K2Ca2(SO4)3 (P213): theory against experiment

Density
- expt.: 2.615 g/cm³ (calcium langbeinite, cubic, high-temperature phase, above 184 C, X-ray)
- calculated, r²SCAN: 2.58 g/cm³